Calculated properties

According to r²SCAN+rVV10, K3As (space group P63/mmc) has a calculated electronic band gap of 0.50 eV.
According to r²SCAN, RbNa2Zn3As3 (space group P63/mmc) has a calculated electronic band gap of 0.87 eV.